Computed values

| Compound | Symmetry | Functional | Result |
|---|---|---|---|
| LiCa2Mn2P3 | P63/mmc | r²SCAN | ΔH<sub>f</sub> -1.0 eV/atom |
| HfAg<sub>2</sub> | I4/mmm | r²SCAN | mass per unit volume 11.85 g/cm³; cohesive energy of the solid 4.02 eV/atom; DOS(E<sub>F</sub>) 0.297 per eV per atom |
| SrW<sub>5</sub>Ge<sub>3</sub> | Pmm2 | PET-MAD, harmonic, on a structure that the potential relaxed and DFT didn't | wavenumber of the lowest-lying q = 0 optical phonon computed with an ML potential (negative for an unstable mode) -42 cm⁻¹; highest Γ-point phonon frequency without LO-TO splitting (machine-learning potential) 266 cm⁻¹; lowest phonon frequency at cell-doubling wavevectors from a machine-learning potential (negative if imaginary) -42 cm⁻¹; frequency of the most unstable phonon mode with a machine-learned interatomic potential (negative, or 0 if all modes are stable) -42 cm⁻¹; highest phonon frequency from a machine-learned interatomic potential 277 cm⁻¹ |
| MnCo<sub>2</sub>Ru<sub>2</sub>B | P6<sub>3</sub>/mmc | r²SCAN | average volume per atom 11 Å3/atom |